Calculated properties

When Ti diffusion along the (10-11)[1-210] symmetric tilt grain boundary in hcp Ru is calculated with DFT-r2SCAN (remark: this method missed its lab check), the energy barrier for migration along [1-210] of the pair formed by Ti on a Ru site and a Ru vacancy is 1.81 eV and the energy barrier for migration along [10-1-2] of the pair formed by Ti on a Ru site and a Ru vacancy is 2.50 eV.